First-principles data

According to r²SCAN+rVV10, Cs2Sn5Br12 (Cmmm) has an average volume per atom of 36.6 Å³/atom.

According to r²SCAN+rVV10, KTaS3 (P2_1/m, No. 11) has a density of 4.03 g/cm^3, an energy relative to competing phases of -3 meV atom⁻¹ and a cohesive energy of 4.99 eV atom⁻¹.